Computed values

Q: What does MS2 give for O substituting for N in Ga2NP (P-4m2) (1 in 8) (remark: doubtful: it includes the strain energy of another functional's geometry)?
A: The substitution energy is -2.11 eV.

Q: What does DFT-r2SCAN give for the neutral point defect Cu_i in orthorhombic ordered NbAs0.5P0.5 (Imm2, orthorhombic) (36-atom cell) (remark: doubtful: the average over energy may be far from the value at the Fermi level itself, and can even change the other way)?
A: The density of states within about 0.4 eV of the Fermi level is 0.252 states/eV per atom.